Computed values

wurtzite AlN [P63mc], P on N's site, in its lowest form at each charge / HSE06 (remark: not checked against measurements) / (0/+) defect level above the top of the valence band: 0.96 eV / pressure coefficient of ε(+1/0) − EV: 6 meV/GPa / pressure dependence of the (+1/0) level depth below EC, d(EC − ET)/dP: 37 meV/GPa
gaseous MoCp(CO)2(NO)⁺, doublet, cation of: dicarbonyl(cyclopentadienyl)(nitrosyl)molybdenum / ωB97X-D3(BJ) / shortest Mo–C bond length (central atom to ligand): 2.111 Å / longest Mo(center)–C(ligand) distance: 2.355 Å / Mo–N separation: 1.804 Å / θ(C–Mo–C): 97 deg / angle between the Mo–C bond and the Mo–Cp centroid vector: 122 deg / smallest C–Mo–N valence angle: 91 deg
the gas-phase reaction Ru(C2H5)Cp(CO)2 + SiH(OSiH3)3 → RuHCp(CO)2 + Si(OSiH3)3(CH2CH3), second reactant: a molecular model of a hydride; surface modeled: silica / PW6B95-D3(BJ)//ωB97X-D3(BJ) (remark: not checked against measurements) / ΔH_rxn at 298 K: -77.1 kJ/mol
an adatom of Sb on free-standing monolayer 1T-HfS2 / r2SCAN+rVV10 (remark: such values missed their lab check) / (+/2+) defect level above the top of the valence band: 0.49 eV / (+/2+) defect level below the bottom of the conduction band: 1.14 eV / vacuum-referenced (+2/+1) charge transition level: -6.22 eV / (0/+) defect level above the top of the valence band: 1.21 eV / (0/+) defect level below the bottom of the conduction band: 0.41 eV / vacuum-referenced (+1/0) charge transition level: -5.50 eV
hexagonal boron nitride, B_N–Hᵢ, at the measured lattice, charge -1, Cs symmetry, atom: the defect's H, with 2 B as neighbours / r2SCAN / B-H-B angle: 71 deg
Si–Si bond-breaking reaction of NH₄⁺/F⁻ with Si(OH)₃-SiH₃, a cluster model for silicon, in water, extra explicit H2O: 3, etchant: 1 mol/L, preassociated, mechanism: associative / ωB97M-V/C-PCM//B3LYP-D4 (remark: this method missed its lab check) / ΔG(separated reactants → reactant complex) at 25 °C: 9.6 kJ/mol / activation free energy from the separated reactants to the first transition state (Si–F bond formation) at 25 °C: 40.3 kJ/mol / G_rel of the 1st intermediate (adduct, T = 25 °C, referenced to separated reactants): 19.4 kJ/mol / ΔG(separated reactants → TS2) for Si–Si bond cleavage at 25 °C: 48.6 kJ/mol / relative Gibbs energy ΔG of INT2 (bond cleaved, incoming group bound to the central atom, 25 °C, separated reactants as zero): 24.1 kJ/mol / Gibbs free energy of TS3 (H transfer) relative to the separated reactants at 25 °C: 25.1 kJ/mol
tetragonal Rh₂YB₂C [I4/mmm, tetragonal], r2SCAN-optimized geometry / r2SCAN + spin-orbit coupling / product of bulk resistivity and electron mean free path for current along a, with constant mean free path: 13.2 ×10⁻¹⁶ Ω m² / product of bulk resistivity and electron mean free path for current along c, with constant mean free path: 15.8 ×10⁻¹⁶ Ω m² / constant-mean-free-path ρλ (harmonic mean over the three principal axes): 14.0 ×10⁻¹⁶ Ω m²
gallium and niobium co-doped HfO₂, monoclinic P21/c polymorph, 12.5% and 12.5% of cation sites respectively, relaxed lattice parameters and positions (zero stress), one Hf₂₄Ga₄Nb₄O₆₄ SQS, no configurational averaging / r2SCAN (remark: not checked against measurements) / shortest cell edge in the pseudocubic setting: 5.070 Å / second-longest pseudocubic lattice parameter: 5.093 Å / longest pseudocubic lattice parameter: 5.310 Å
ion-pair production in the gas phase (e + WI₃ → WI₂⁺ + I⁻ + e) / B2GP-PLYP-D3(BJ)//ωB97X-D3(BJ) (remark: not checked against measurements) / thermodynamic energy threshold E_thr at 0 K: 7.91 eV
the gas-phase ion-pair formation e⁻ + GeMeCl2 → GeMeCl⁺ + Cl⁻ + e⁻ / ωB97M-V//ωB97X-D3(BJ) (remark: not checked against measurements) / thermodynamic energy threshold E_thr at 0 K: 7.77 eV
cubic elemental tantalum [Im3̄m, cubic], shear plane (001), shear direction [100], remaining stresses zero / r2SCAN / G (small strain): 73 GPa
isolated neutral Tc–Ru diatomic system, lowest state found, positive when the dipole vector (− to +) points toward Ru / scalar-relativistic r2SCAN / electric dipole moment at an internuclear distance of 0.7 Å: 0.13 D / electric dipole moment at an internuclear distance of 0.8 Å: -0.97 D / electric dipole moment at an internuclear distance of 0.9 Å: -0.99 D / electric dipole moment at an internuclear distance of 1 Å: -0.82 D / electric dipole moment at an internuclear distance of 1.1 Å: -0.49 D / electric dipole moment at an internuclear distance of 1.2 Å: -0.50 D
gas-phase reaction GeCl4 → GeCl3 + Cl / a collision-limit estimate on r2SCAN-D4//PBE0-D3(BJ) (remark: not checked against measurements) / log10 k∞ (s⁻¹), upper bound, 200 °C: -21.8 / log10 k∞ (s⁻¹), upper bound, 300 °C: -14.9 / log10 k∞ (s⁻¹), upper bound, 400 °C: -10.1
clean (110) surface of tungsten, reaction AcOH → OAc* + H* (by O-H scission; AcOH = acetic acid), surface cell area 1.13 nm², p = 10 Pa / transition-state theory on rev-vdW-DF2//r2SCAN+rVV10 (remark: this method missed its lab check on sticking probabilities; with estimated vibrations) / log10 of the reverse rate constant in s⁻¹ at 250 °C: -1.8 / log10 of the reaction probability at 250 °C: 0.0
hexagonal ReTiSi [P6̄2m, hexagonal], r2SCAN-optimized geometry / LAK + Boltzmann transport with a constant mean free path (remark: the same calculation in r2SCAN missed its lab check; so anisotropic that a polycrystal's value can lie far from the mean) / 1/(e·abs(mean RH)) at 295 K: 0.385 ×10²² cm⁻³ / 295 K Hall mobility per nm of MFP: 4.51 cm² V⁻¹ s⁻¹
gas-phase dissociative electron attachment e⁻ + SnF(dmamp) → SnF⁻ + dmamp, dmamp: 1-dimethylamino-2-methyl-2-propoxo / B2GP-PLYP-D3(BJ)//ωB97X-D3(BJ) (remark: not checked against measurements) / thermodynamic energy threshold E_thr at 0 K: 3.49 eV
5-layer stack of WSe2 in AbA BaB AcA CaC AcA stacking, bottom-up stacking notation, uppercase anions / HSE06-D3(BJ) on r2SCAN+rVV10 geometries (remark: not checked against measurements) / ΔV (top vacuum − bottom vacuum): -45.7 mV / out-of-plane 2D polarisation (positive upwards): -0.405 pC/m
monoclinic HfO2 [P21/c], Sc on Hf's site next to interstitial H, net spin 1 μB at charge +1 and 0 μB at charge 0 / DD-r2SCAN (remark: the host also self-traps holes; such values missed their lab check) / Franck-Condon photoionization energy for hole release from charge +1: 2.21 eV
PSG with a 1:8 P:Si atomic ratio (modeled as Si₃₂P₄O₇₄), reaction Si-O + H2O → Si-OH + H-O of one molecule with one Si-O bond, for one 1.63 Å Si–O bond chosen for its low-energy transition state, attacked Si coordinated by 4 O, leaving O by 2 Si, Si–O–Si angle 126° / r2SCAN+rVV10 (remark: this method missed its lab check on reaction energies; the glass is a bond-switching model) / reaction energy relative to the gas-phase molecule and the pristine glass (negative = exothermic): -0.53 eV
Mg/Zr co-substituted wurtzite GaN with cation-site fractions of 16.7% Mg and 16.7% Zr, (0001) film, 0% epitaxial strain, one Ga₃₂Mg₈Zr₈N₄₈ SQS supercell / HSE06 on r2SCAN+rVV10 geometries (remark: this method missed its lab check) / calculated band gap (counting any defect levels): 2.94 eV
Cu_5 on clean MgO(100), lowest-energy geometry found, no chemical reaction with the support / rev-vdW-DF2 (remark: the same calculation in r2SCAN+rVV10 missed its lab check) / per-atom dissociation energy of the supported cluster into isolated adatoms: 1.12 eV / ΔE for detaching one adatom to infinite separation on the surface: 1.37 eV / energy per atom relative to the bulk metal: 1.43 eV / binding energy per atom relative to free atoms (positive = bound): 2.17 eV / fragmentation energy, N → 3 + 2 atoms, both fragments adsorbed: 1.50 eV
polar Pca2₁ phase of Hf₀.₅Zr₀.₅O₂ with 6.25 cat.% La and compensating vacancies on 1.56% of O sites, uniform cation-plane-crossing switching path through Pbcm (oxygen crosses), (111) film, ε_biax = 0%, one quasirandom Hf₁₅Zr₁₅La₂O₆₃ cell / PBEsol (remark: the same calculation in r2SCAN+rVV10 missed its lab check; real films switch at far lower fields) / intrinsic switching field from the maximum slope of the energy path, forward: 17.2 MV/cm / homogeneous-switching coercive field from the path's steepest slope, backward: 16.1 MV/cm
fluorine impurity at the CSL Σ5 (310)[001] symmetric tilt boundary in fcc iridium, substitutional at the most open Ir site, one solute per 0.94 nm² / r2SCAN (remark: this method missed its lab check) / segregation energy relative to a substitutional site in bulk Ir (negative = favorable segregation): -1.74 eV
gas-phase abstraction pathway from SiH₄ + Br to SiH₃ + HBr / ωB97X-D3(BJ) / entropy change of the reaction at 298 K and 1 bar: 36.0 J/(mol K) / ΔZPE of reaction: -10.3 kJ/mol